First-principles data

formula; symmetry; functional; result
HfCu₄ZnAl₂; R3̄m; r2SCAN; "interband contribution to ε_2 at 3 eV 13; interband contribution to ε_2 at 5 eV 8.5"
Cs₂HfI₂Br₄; I4/mmm; r2SCAN+rVV10; "density-of-states mass of conduction electrons 4.8 m₀; 300 K effective density of conduction-band states N_C 2.6e+20 cm^-3; CB1–CB2 separation 0.00 eV; hole effective mass m_h* 1.3 m₀; hole DOS mass m_dh 2.8 m₀; effective density of states for holes at room temperature 1.2e+20 cm^-3"
MgCdS₂; Pmn2₁; r2SCAN shifted to the HSE06 gap; "direct absorption onset at α = 1 μm⁻¹ 2.95 eV; computed blueshift of the absorption onset from the bandgap 0.19 eV; direct absorption onset at α = 10 μm⁻¹ 3.91 eV; linear absorption coefficient (direct transitions, 589 nm) 0.00 per μm; ideal solar cell efficiency for a 0.5 μm thick absorber with direct absorption only 5.0 %"
C₁₈H₂₀N₄O₆; P1̄; r2SCAN+rVV10 shifted to the HSE06 gap; "direct absorption onset at α = 1 μm⁻¹ 4.52 eV; computed blueshift of the absorption onset from the bandgap 1.15 eV; direct absorption onset at α = 10 μm⁻¹ 4.63 eV; linear absorption coefficient (direct transitions, 589 nm) 0.00 per μm; ideal solar cell efficiency for a 0.5 μm thick absorber with direct absorption only 0.5 %"